Computed values

Within r²SCAN on r²SCAN+rVV10 geometries, a Cl atom (bonded to Zn of the surface; accepting an H bond from O) of reacted SiCl4 (split into Cl3Si (on O) and Cl (on Zn)) on hydroxylated wurtzite ZnO(0001), with 5.6 bridging OH per nm² (coverage 0.92 per nm²) (remark: the slab has an unscreened polarization field; other products may be lower) is found to have a Bader effective charge of chlorine in the ground state of -0.71 e, a q_Bader(Cl) with the core hole (hole charge included) of 0.03 e and a change in adsorbate Bader electron population from the ground state to the core-hole state (overestimates electron transfer) of 0.22.

A Br atom occupying a N lattice site in gallium nitride (GaN) (defect charge +2, concentration 1e20 cm⁻³, carrier-phonon scattering not included) was studied in PBEsol (partly with r²SCAN force constants) + T-matrix and Boltzmann transport (remark: the same calculation in r2SCAN missed its lab check on dopants that give free carriers; the defect's scattering is probably a little low), where its mean defect scattering rate of 1 THz phonons equals 0.12 ns⁻¹, its mean defect scattering rate of 1.5 THz phonons equals 0.85 ns⁻¹, its mean defect scattering rate of 2 THz phonons equals 5.1 ns⁻¹, its mean defect scattering rate of 3 THz phonons equals 160 ns⁻¹, its mean defect scattering rate of 4 THz phonons equals 73 ns⁻¹ and its mean defect scattering rate of 6 THz phonons equals 87 ns⁻¹.

Within ωB97M-V//r²SCAN+rVV10, atomic H adsorbed on GaAs(100)-(2×2), ending in As dimers with one H each (θ = 0.78 nm⁻²) (remark: not checked against measurements; at best metastable, as a reacted form is lower in r2SCAN+rVV10; a bond of the surface opens) is found to have an electronic adsorption energy ΔE_ads, exothermic negative of -1.65 eV and an adsorption energy relative to ½ H₂ of 0.70 eV.

the gas-phase reaction MoO2Br2 + SiH3OH → MoO(OSiH3)(OH)Br2 (second reactant: a molecular model of a lone silanol, in its smallest model; surface modeled: silica) was studied in transition-state theory with Eckart tunneling on ωB97M-V//ωB97X-D3(BJ) (remark: not checked against measurements), where its log10 of the per-collision reaction probability at 100 °C in the high-pressure limit equals -14.7, its log10 of the per-collision reaction probability at 200 °C in the high-pressure limit equals -13.0, its log10 of the per-collision reaction probability at 300 °C in the high-pressure limit equals -11.8 and its log10 of the per-collision reaction probability at 400 °C in the high-pressure limit equals -10.9.

Within r²SCAN-D4//ωB97X-D3(BJ), gaseous SiMe3(OAc) (name: (acetato)trimethylsilane) (remark: not checked against measurements) is found to have an IE_v of 9.44 eV and an adiabatic IE of 8.71 eV.

Mo(NtBu)2(NMe2)2 adsorbed on Si(100)-(2×1), with one H on each dimer atom (coverage 0.42 per nm², intact) was studied in r²SCAN+rVV10 (remark: not checked against measurements), where its electronic adsorption energy ΔE_ads, exothermic negative equals -0.68 eV.

Within CCSD(T)//PBE0-D3(BJ), the gas-phase reaction CoCp(cod) + NH3 → Co(NH2)(cod) + CpH (cod: 1,5-cyclooctadiene) (remark: not checked against measurements; the saddle lies below the separated products; the products need a change of spin; the barrier from the reactants' complex may be much higher) is found to have a H_TS − ΣH(separated reactants) at 298 K, one step of 225.6 kJ mol⁻¹.

Within harmonic transition-state theory on RPBE//rev-vdW-DF2, the reaction SiClN(C(CH3)(NCH3))(CH3)* → Me-amd* + SiCl* on Ni/Si-terminated NiSi(111) (Me-amd: N,N'-dimethylacetamidinate) (remark: no saddle, as the path falls straight to the products) is found to have a log10 of the forward rate constant in s⁻¹ at 200 °C of 13.0, a log10 of the forward rate constant in s⁻¹ at 300 °C of 13.1, a log10 of the forward rate constant in s⁻¹ at 400 °C of 13.1 and a log₁₀(k_−1/s⁻¹), reverse step, per site with θ = 1 for each reacting adsorbate, T = 300 °C of 2.1.

B₂V₃ (P4/mbm) was studied in RPBE (remark: not checked against measurements), where its ballistic conductance per unit area across the (001) plane equals 0.695 ×10¹⁵ S/m², its ballistic conductance per unit area across the (100) plane equals 0.498 ×10¹⁵ S/m², its ballistic conductance per unit area across the (110) plane equals 0.485 ×10¹⁵ S/m², its ballistic conductance per unit area across the (101) plane equals 0.635 ×10¹⁵ S/m², its ballistic conductance per unit area across the (111) plane equals 0.598 ×10¹⁵ S/m² and its ⟨G/A⟩ in the ballistic limit, averaged over all plane normals equals 0.547 ×10¹⁵ S/m².

Within RPBE, Ru at the Cu/β-Si₃N₄ coincidence phase boundary, (111) plane of Cu against (0001) plane of β-Si₃N₄ (solute coverage 1 atom per 0.50 nm², 9:1 coincidence cell, 0° rotation, Si₃N₄ strained -0.3% and -0.3%) (remark: the same calculation in r2SCAN missed its lab check; an idealized interface, with no sites tried inside the Si3N4; the conductor would break within itself first; the fracture surfaces are metastable) is found to have a Rice-Wang embrittlement energy per solute atom, signed negative for embrittlers and positive for cohesion enhancers, solute ending up on the Cu fracture surface of 0.48 eV.

The reaction [C2H5O]* + Ru(tmm)(CO)3 → [C2H5O]Ru(tmm)(CO)2* + CO (Ru(tmm)(CO)3 = tricarbonyl(trimethylenemethane)ruthenium) at a full inhibitor layer of ethanol (bound by EtOH → C2H5O* + ½ H2; 5.9 per nm²), less one molecule per cell, on clean Mo(110) (at a gas pressure of 10 Pa, in a 1.54 nm² simulation cell) was studied in transition-state theory on optB88-vdW//r²SCAN+rVV10 (remark: not checked against measurements; a lower path may exist; from a constrained structure, not a true saddle; the reference layer relaxed to a lower form; the top may be a constrained point on the way into the layer; with estimated vibrations), where its log10(net TOF / s⁻¹) at 150 °C, without competing reactions equals -8.5, its log10(net TOF / s⁻¹) at 250 °C, without competing reactions equals -7.3 and its log10(net TOF / s⁻¹) at 350 °C, without competing reactions equals -6.4.

a V_O filled by one H in amorphous In-Zn-O, In:Zn = 1:3 (mean of the values at the individual sites) was studied in HISS (remark: a learned potential made the glass; not checked against measurements; some of its traps are shallow in r2SCAN, and may ionise in a larger cell), where its trap depth E_c − E_t (1+/1-) equals -0.76 eV and its E_CBM − ε(+1/-1), with any energy-lowering hop made in each charge state equals -0.80 eV.

fluorinated m-ZrO₂(-111) (18.0 F/nm²) with adsorbed B₂H₆ (coverage 0.75 × 10¹⁴ cm⁻², molecular state) was studied in ωB97M-V//r²SCAN+rVV10 (remark: not checked against measurements; the surface is metastable, as it has a lower form), where its electronic adsorption energy ΔE_ads, exothermic negative equals -0.41 eV.

Within B3LYP-D4/C-PCM with no outer waters, [NiF₂(H₂O)₄]+ in water (six-coordinate octahedral, total spin 1/2) is found to have a Ni–F bond length of 1.784 angstrom, a shortest nickel–water bond length of 2.016 angstrom and a d_max(Ni–OH2) of 2.024 angstrom.

the gas-phase reaction Al(dmap)3 + H2O → Al(OH)(dmap)2 + Hdmap (dmap: 1-dimethylamino-2-propoxo) was studied in transition-state theory on ωB97M-V//PBE0-D3(BJ) (remark: not checked against measurements; the barrier from the reactants' complex may be much higher), where its common logarithm of the pseudo-unimolecular rate constant in s⁻¹ at 200 °C with the co-reactant at 100 Pa equals -1.6, its common logarithm of the pseudo-unimolecular rate constant in s⁻¹ at 300 °C with the co-reactant at 100 Pa equals -1.0 and its common logarithm of the pseudo-unimolecular rate constant in s⁻¹ at 400 °C with the co-reactant at 100 Pa equals -0.6.

gaseous Cu(CO)3⁻ (singlet, anion of: tricarbonylcopper) was studied in ωB97X-D3(BJ), where its zero-point vibrational energy (ZPVE) equals 0.609 eV, its smallest harmonic wavenumber equals 53 cm^-1 and its harmonic wavenumber of the highest-frequency mode equals 2040 cm^-1.

Within DFT-LDA, an α-In₂Se₃/α-In₂Se₃ bilayer (top layer fourfold side down, bottom layer fourfold side up) undergoing interlayer translation from AcBbA BcCaB to AcBbA CaAbC (in-plane lattice strained +2% along both axes, site letters run upward, cations lowercase and anions uppercase) (remark: not checked against measurements; a layer's own planes slip at some shifts, so it may keep its form only by symmetry) is found to have a lattice const. (fixed to the 1L value at this strain) of 4.061 angstrom, a change in the electrostatic potential step (top vacuum minus bottom vacuum) of -0.7 mV, a switchable 2D polarization (half the absolute change in out-of-plane dipole moment per unit area) of 0.003 pC/m and a τ_max for interlayer sliding of 387 MPa.

Within r²SCAN ΔSCF on r²SCAN+rVV10 geometries, a Cl atom (bonded to 3 La of the surface) of the adsorbed product of the step MoO2Cl2 → MoO2Cl* + Cl* on pristine hexagonal La₂O₃(0001) (θ = 0.83 nm⁻²) (remark: its lab check passed, but had no case like this; the product may have lower forms; a little less sure, as it converged slowly) is found to have a Cl 2p3/2 BE (vs. E_vac of the adsorbate-free surface, one-point calibration to experiment) of 203.16 eV.

Within r²SCAN+rVV10, the reaction O-Hf(OMe)3* + H2S → O-Hf(OMe)2(SH)* + MeOH (co-reactant's ligand exchange; following O-H* + Hf(OMe)4 → O-Hf(OMe)3* + MeOH; the grafted Hf is bonded to one O and one OH of the surface) on alpha-cristobalite SiO₂ (101) surface, single silanol coverage 4.9 /nm² (periodic surface cell, 1.63 nm²) is found to have a zero-point energy correction to the activation energy from the adsorbed state of -0.05 eV, a ZPE correction to the apparent activation barrier, measured from the separated reactants of 0.01 eV, a change in zero-point energy on adsorption, before reaction of 0.06 eV and a zero-point energy correction to the reaction energy from the separated reactants to the separated products of 0.09 eV.

the junction of face-centered cubic iridium (111) with Ru₂Al₃(110) in the Os₂Al₃ structure (stack order bottom → top, 15:3 coincidence-lattice match, strained by at most 2.1%, twist angle 25° between consecutive crystals' close-packed rows) was studied in DFT (PBEsol) (remark: the same calculation in r2SCAN missed its lab check; an idealized interface), where its work of adhesion between the lower Ir and the upper Ru₂Al₃ equals 4.33 J m⁻².

A Si atom (bonded to 4 O at 1.61 to 1.68 Å; 4.5 Å into the amorphous SiO2 from the electrode's outer plane) in a stack of Mo(110)/amorphous SiO₂/Mo(110) with an excess of 1.8 O atoms nm⁻² was studied in LAK ΔSCF on r²SCAN geometries (remark: atoms' shifts narrowly missed their lab check; one small model of the interface; the stack has a lower, rebuilt form; the shift's zero is unsure by a few tenths of an eV; the frozen core made Si's shifts 12% too large in test molecules), where its Si 2p CLS vs. mean BE in a-SiO₂ at 3–5.5 Å from the metal equals 0.06 eV.

Within transition-state theory with Eckart tunneling on ωB97M-V//ωB97X-D3(BJ), H + SiBr₄ → HBr + SiBr₃ (abstraction, gas phase) is found to have a log10 of the per-collision reaction probability at 100 °C in the high-pressure limit of -8.5, a log10 of the per-collision reaction probability at 200 °C in the high-pressure limit of -7.0, a log10 of the per-collision reaction probability at 300 °C in the high-pressure limit of -6.0 and a log10 of the per-collision reaction probability at 400 °C in the high-pressure limit of -5.3.

Within ωB97X-D3(BJ), the gas-phase reaction Al(CH3CH(CH3)O)(CH3)2 + Si(OH)(CH3)(OSiH3)2 → Al(OSi(CH3)(OSiH3)2)(CH3CH(CH3)O)(CH3) + CH4 (second reactant: a molecular model of a silanol beside a methyl; surface modeled: a low-k organosilicate) is found to have a length of the reacting Al–C bond in the first reactant of 1.95 angstrom, a Mayer's bond order for the reacting aluminum-carbon bond in the first-listed reactant of 1.08, a Hirshfeld partial charge on the Al atom of the first reactant of 0.61 e, an internuclear distance of the reacting H–O bond in the second reactant of 0.96 angstrom and a H-O Mayer BO (reacting bond, reactant 2) of 0.93.

Within scalar-relativistic r²SCAN, a neutral Sb atom interacting with a neutral Hg atom in vacuum (lowest state found, E_int/V_nn, with V_nn the nuclear repulsion energy) (remark: not checked against measurements) is found to have a screening function at r = 2.6 Å of 4.68e-06, a screening function at r = 2.8 Å of -5.04e-06 and a screening function at r = 3 Å of -8.05e-06.

Within r²SCAN ΔSCF on r²SCAN+rVV10 geometries, an O atom (bonded to H and C) of intact adsorbed HCOOH on clean Ge(100)-p(2×2) surface with asymmetric dimers (θ = 0.78 nm⁻²) (remark: less sure, as electrons probably drifted into a level that the hole pulls down) is found to have an O 1s BE (vs. E_vac of the adsorbate-free surface, one-point calibration to experiment) of 539.02 eV.

Within r2SCAN meta-GGA, an Al–O defect pair (Al_Zn–Oᵢ) in IGZO (InGaZnO₄) (P2/m) (Ga and Zn ordered in rows, charge -1, C1 symmetry, atom: the defect's O, with 1 Al, 1 Ga and 1 Zn as neighbours) (remark: further local modes may be missing) is found to have a single-atom spring constant k_max along the stiffest direction with all other atoms clamped of 43.3 eV/Å², an on-site force constant along the intermediate principal axis (all other atoms fixed) of 12.4 eV/Å² and a minimum principal value of the onsite force-constant tensor Φ_ii (all other atoms clamped) of 4.24 eV/Å².

the reaction Zn(Me-amd)(C2H5)* → Zn(Me-amd)* + C2H5* on Ru(0001) (Me-amd: N,N'-dimethylacetamidinate) was studied in harmonic transition-state theory on rev-vdW-DF2 (remark: this method missed its lab check on barriers; no saddle, as the path falls straight to the products; a reactant or product has no intact minimum), where its log₁₀(k_−1/s⁻¹), reverse step, per site with θ = 1 for each reacting adsorbate, T = 300 °C equals 7.0.

H at an interstitial site in amorphous In-Ga oxide (In:Ga = 1:1 at. ratio) (q = -1, H attached to an O that binds Ga at 1.91 Å, Ga at 2.03 Å and In at 2.63 Å, with the second-nearest O 1.7 Å from H) was studied in r2SCAN meta-GGA (remark: a learned potential made the glass; this method's wavenumbers just missed their lab check), where its O-H stretching mode frequency (harmonic) equals 3292 cm^-1, its length of the O–H bond equals 0.985 angstrom and its net Bader charge of H equals 0.61 e.

An O atom (bonded to 1 In and 2 Zn; to 1 In and 3 Zn without the defect; 3.14 Å from the defect) at an O vacancy holding one H (charge +1; as H on metal; the missing O was bonded to 2 In and 2 Zn; nearest metals Zn at 1.8 Å, In at 2.1 Å, In at 2.3 Å, Zn at 2.5 Å and In at 3.1 Å) in amorphous In-Ga-Zn oxide (In:Ga:Zn = 1:1:2) was studied in r2SCAN meta-GGA (remark: such values missed their lab check; a learned potential made the glass), where its ¹⁷O quadrupolar coupling constant C_Q equals 5.72 MHz and its quadrupolar asymmetry parameter η_Q equals 0.34.

An O atom (bonded to 1 Ga and 2 Zn; 2.93 Å from the defect) at an O vacancy holding one H (charge -1; as H on metal; the missing O was bonded to 4 Zn; nearest metals Zn at 1.6 Å, Zn at 1.8 Å, Zn at 1.9 Å, Zn at 2.1 Å and Zn at 2.9 Å) in amorphous Ga-Zn oxide (Ga:Zn = 1:2) was studied in r2SCAN meta-GGA (remark: not checked against measurements; a learned potential made the glass; it may ionize in a larger cell; metals trap two of the electrons, and in HSE06 such forms are almost never as stable as charge +1; without the cell's charged background, about 0.2 eV higher per unit of positive charge; with the core hole its sign may differ), where its initial-state O 1s core-level binding energy shift relative to the O average in the defect-free film equals -0.64 eV and its initial-state ΔBE(O 1s) vs. the same atom without the defect equals -0.23 eV.

Within ωB97M-V/SMD//B3LYP-D4 with no outer waters, the aqueous conversion of [Zn(CHO2)(H2O)5]⁺ (octahedral, singlet, ligand bound by 1 carboxyl O) to [Zn(CHO2)(H2O)3]⁺ (trigonal bipyramidal, singlet, ligand bound by 2 carboxyl O) (balanced by liquid water; ligand, in any protonation state: formate) (remark: not checked against measurements) is found to have a standard Gibbs free energy change at 25 °C of 10.2 kJ mol⁻¹.

Within rev-vdW-DF2//r²SCAN+rVV10, AlEt3 adsorbed on AlN(0001), with NH2 on three in four of the top Al atoms and NH3 on the rest (coverage 1.00 × 10¹⁴ cm⁻², molecular state) (remark: not checked against measurements; the slab has an unscreened polarization field; counts from the monomer, though the vapour can be largely dimers) is found to have an electronic adsorption energy ΔE_ads, exothermic negative of -1.04 eV.